r2SCAN gives Zr6RuCu5 [Cmmm, No. 65] a resistivity times mean free path along worst axis of 14.3 ×10⁻¹⁶ Ω m² and a spin polarisation of current of -20 %.

r2SCAN predicts that Ti5Mn4Pt [P4/mmm, No. 123] has a resistivity times mean free path along worst axis of 67.1 ×10⁻¹⁶ Ω m².

r2SCAN gives RhGa2Al [Cmcm, No. 63] a resistivity times mean free path along worst axis of 20.3 ×10⁻¹⁶ Ω m².

r2SCAN+rVV10 predicts that CoPt3Te8 [C2/m, No. 12] has a resistivity times mean free path along worst axis of 43.6 ×10⁻¹⁶ Ω m².

r2SCAN gives TiPd2Pt5 [Pbam, No. 55] a resistivity times mean free path along worst axis of 23.8 ×10⁻¹⁶ Ω m².

r2SCAN gives YMnAl4 [Pmma, No. 51] a resistivity times mean free path along worst axis of 31.5 ×10⁻¹⁶ Ω m² and a spin polarisation of current of -1 %.

r2SCAN gives V7S8 [C2] a resistivity times mean free path along worst axis of 97.4 ×10⁻¹⁶ Ω m².

r2SCAN gives Ti4CuSnN2 [P-6m2, No. 187] a resistivity times mean free path along worst axis of 58.5 ×10⁻¹⁶ Ω m².